First-principles data

Compound & System & Theory & Remark & Force on the incident particle [eV/Å] & Nearest-neighbour projectile–Cl separation dNN [Å] & Projectile depth d below the host's uppermost atom (d < 0 above it) [Å] & Ek(projectile) [eV] \\
\hline
Si(111) with a monolayer of Cl in on-top sites (one per top-layer Si) & one impact of a neutral 25 eV Ar atom, incident along the normal, aimed at a point 0.1 Å from the highest Si atom, on a line that passes 0.10 Å from Cl 2.1 Å above the top and 0.10 Å from Si at the top, slab at 0 K, at the moment of the greatest force on the projectile & r2SCAN molecular dynamics & one trajectory, not a mean & 37.4 & 1.58 & -3.43 & 6.87 \\